DFT results

3C-SiC in F-43m; DFT (PBE) (remark: doubtful: it includes the strain energy of another functional's geometry); energy relative to the P63mc structure: 0.49 meV/atom